Simulation summary

| formula | symmetry | theory | mixing enthalpy with respect to I4/mmm Rb6Au4BrCl and I4/mmm K6Au4BrCl [meV per atom] |
|---|---|---|---|
| Au4RbK5BrCl | Imm2, #44 | PBEsol+D3 | 0.848 |